Crystal; Theory; Smallest bond length between N of the adsorbate and Ir of the surface [angstrom]; Internal N-H bond length of the adsorbate [angstrom]; Length of the N–N bond in the adsorbed state [angstrom]
NHNH adsorbed on Ir(211); rev-vdW-DF2; 1.97; 1.03; 1.32